{"formula": "Li23Zr12N23", "sg": "No. 146", "xc": "r2SCAN meta-GGA", "net moment [μB per atom]": 0.00}
{"formula": "V3Pd", "sg": "No. 129", "xc": "r2SCAN meta-GGA", "net moment [μB per atom]": 0.00}
{"formula": "Lu4Al2C5", "sg": "P2/m", "xc": "r2SCAN meta-GGA", "net moment [μB per atom]": 0.00}
{"formula": "RaIrGa4", "sg": "No. 51", "xc": "r2SCAN meta-GGA", "net moment [μB per atom]": 0.00}
{"formula": "Rb2SiO3", "sg": "Cmcm", "xc": "r2SCAN meta-GGA", "net moment [μB per atom]": 0.00}
{"formula": "Hg8Cd7PdO16", "sg": "No. 14", "xc": "HSEsol", "net moment [μB per atom]": 0.00}
{"formula": "Sr6ZrO8", "sg": "Fm-3m", "xc": "PBE0", "net moment [μB per atom]": 0.00}
{"formula": "UCr4C4", "sg": "No. 87", "xc": "DFT (PBEsol)", "net moment [μB per atom]": 0.00}